Calculations on Na on the Mg site neighboring Ti on the Mg site in rock-salt MgO (charge -1, spin 1, about C2v symmetry, nucleus: O with 6 Mg at 2.10 to 2.11 Å, 4.69 Å from the atom with the most spin, mean of 4 alike) with DD-PBE0 on HSE06 geometries yield a ¹⁷O isotropic hyperfine coupling constant of -0.33 MHz, an anisotropic part b of the ¹⁷O hyperfine interaction (A∥ = a_iso + 2b) of -0.13 MHz, an oxygen-17 quadrupole coupling constant (QCC) of 0.05 MHz and an integrated spin magnetization in the atom's Voronoi volume of 0.001 electrons.